DFT results

At the r²SCAN level, V4Be2C5 (P-3m1) shows a modulus of elasticity in shear of 232 GPa and an elastic modulus (E) of 550 GPa.

According to r²SCAN+rVV10, HfGeTe (P4/nmm) has a modulus of elasticity in shear of 66 GPa and an elastic modulus (E) of 163 GPa.

At the r²SCAN level, CeTiN2 (Pnma) shows a modulus of elasticity in shear of 125 GPa and an elastic modulus (E) of 311 GPa.

According to r²SCAN+rVV10, NbTe3 (Cmcm) has a modulus of elasticity in shear of 27 GPa and an elastic modulus (E) of 67 GPa.